Computed values

Within RPBE on rescaled r2SCAN geometries, interstitial hydrogen (H_i) diffusion in orthorhombic titanium monosilicide (Pnma) (remark: not checked against measurements) is found to have a migration barrier for diffusion along [010] (without zero-point energy) of 0.60 eV and a migration barrier for diffusion along [010] (with zero-point energy from r2SCAN) of 0.62 eV.